ordered LiGa0.5Al0.5Se2 in I-42m by r2SCAN+D3(BJ) → theoretical smallest direct gap 2.285 eV